protolysis reaction In(CH3)3(g) + (CH3)2NNH2(g) → In(CH3N(CH3)NH)(CH3)2(g) + CH4(g) by ωB97X-D3(BJ) => length of the newly formed In–N bond in the first product 2.03 Å, Mayer bond order of the new In-N bond in the first product 0.99, Hirshfeld partial charge on the In atom of the first product 0.60 e, H-C distance (new bond, second product) 1.10 Å, Mayer bond order (MBO) of the newly formed H–C bond in the second product 1.00